Within r²SCAN, PbHgF8 in C2/m, no. 12 is found to have a volume of 17.9 Å³ per atom. Within r²SCAN, ordered Sr0.75Ca0.25Si2 in R32, no. 155 is found to have a shear modulus of 32.8 GPa and a Young's modulus of 84 GPa. TiMoSn in P6_3/mmc, no. 194 was studied in r²SCAN, where its density equals 8.10 g/cm³, its cohesive energy equals 4.49 eV/atom and its states at Fermi level equals 0.62 per eV per atom. CsSmCdSe3 in Cmcm, no. 63 was studied in r²SCAN (remark: 4f moments left out), where its net magnetic moment equals 0.00 μB per atom. TiNi3 in R-3m, no. 166 was studied in GGA-PBE, where its density equals 7.90 g/cm³, its energy above competing phases equals 2 meV/atom, its cohesive energy equals 5.38 eV/atom and its states at Fermi level equals 0.25 per eV per atom. Fr2CoO3 in Cm, no. 8 was studied in r2SCAN+U, where its formation energy equals -1.31 eV per atom. ScNi2Ge2 in I4/mmm was studied in r²SCAN, where its bulk modulus equals 135 GPa. KBa2InS4 in Cmc2_1, no. 36 was studied in r2SCAN+rVV10, where its formation energy equals -1.75 eV per atom.